Computed values

| Formula | Space group | System | Method | Remark | Result |
|---|---|---|---|---|---|
| Zn5Ir6Al intermetallic | Immm | - | PET-OMat-S (machine-learned potential) | - | shear modulus (Hill average) 86.45 GPa; Young's modulus (Hill average) 227.5 GPa; Poisson's ratio (Hill average) 0.316; longitudinal speed of sound in a polycrystal 4.634 km/s; transverse speed of sound in a polycrystal 2.404 km/s; elastic Debye temperature 332.8 K |
| ScSe3 | Cmcm | -1.2% uniaxial strain along [010] | r²SCAN+D3(BJ) | - | longest distance from Sc to its first shell of neighbours 2.944 Å; mean transverse strain 0.075 % |
| In2Ga3Al2P7 | R3m | -1.5% uniaxial strain along [1-100] | DFT-r2SCAN | - | lattice constant c 68.06 Å; density 3.888 g/cm³; mean distance to the nearest neighbour 2.378 Å; shortest distance from Ga to its first shell of neighbours 2.349 Å; longest distance from Ga to its first shell of neighbours 2.399 Å; mean transverse strain 0.366 % |
| Ba3ZnP2O | P4/mmm | at a pressure of 3 GPa | DFT-HSE06 | - | volume 29.2 Å³ per atom |
| MgAg2GeTe4 | P1 | - | PBEsol+D3 | doubtful: it includes the strain energy of another functional's geometry | energy of formation -0.16 eV per atom |
| NbCu7 intermetallic | Fm-3m | - | DFT-HSE06 | - | density of states within about 0.2 eV of the Fermi level 0.286 states/eV per atom; spin polarisation near the Fermi level -2.04 %; largest spin moment on one atom 1.509 μB |
| barium gold fluoride BaAu2F12 | P-4m2 | - | HSE06+D3 | - | computed smallest direct gap 4.121 eV |
| barium gold bismuth phosphide Ba4Au2BiP | Pmmm | - | PET-OMat-S+D3(BJ) (machine-learned potential) | without LO-TO splitting | top optical phonon 151 cm⁻¹ |